PBEsol on HSE06 geometries predicts that aluminum substituting for hafnium in monoclinic HfO2 (P2_1/c, #14) (charge +1, spin 1, about C1 symmetry, nucleus: Hf with 7 O at 2.01 to 2.29 Å, 4.08 Å from the atom with the most spin) (remark: a lower, rearranged state exists) has a spin density integrated over the atom's Voronoi cell of -0.009 electrons.